Crystal  Case  Functional  Remark  Oxygen-17 quadrupolar coupling C_Q [MHz]  η (EFG)
amorphous InGaZnO4 with a low mass density of 5.53 g cm⁻³  O atom (bonded to 1 In, 1 Ga and 2 Zn; 3.78 Å from the defect) at interstitial H (charge +1; as a hydroxyl; nearest metals Zn at 2.4 Å, Zn at 2.5 Å, Zn at 2.7 Å, In at 3.1 Å and Ga at 3.4 Å)  r²SCAN  such values missed their lab check; a learned potential made the glass; includes a lasting rearrangement of the glass; the sign means little, as η is near 1  -3.01  0.94